Simulation summary

α-cristobalite SiO2(101) with 4.9 F per nm², etch step (*O)3SiF + HF(g) + NH3(g) → (*O)2SiF2 + *OH + NH3(g) (HF breaking the Si-O back bond, with NH3 as the proton's relay), 1.63 nm² cell | r²SCAN+rVV10 (remark: not checked against measurements) | E<sub>coads</sub> (both molecules before reaction, negative when bound): -1.16 eV | energy of reaction for infinitely separated reactants and products: -0.41 eV | reaction energy from separated reactants to adsorbed products: -0.94 eV | desorption energy of the gas-phase product: 0.54 eV
amorphous Si3N4 with 4.3 NH2 and 4.3 NH per nm², etch step (*N)2(*NH)Si(NH2) + HF(g) + NH3(g) → (*N)(*NH)SiF(NH2) + *NH + NH3(g) (HF breaking the Si-N back bond (to *N), with NH3 as the proton's relay), at the Si that starts bonded to N at 1.71, N at 1.71, N at 1.81 and N at 1.85 Å, whose 1.81 Å bond breaks, 1.16 nm² cell | r²SCAN+rVV10 (remark: not checked against measurements; a proton is already shared or passed in the adsorbed state; one patch of a glass that a learned potential made; one site of one small amorphous model; the surface is metastable, as it has a lower form) | E<sub>coads</sub> (both molecules before reaction, negative when bound): -1.64 eV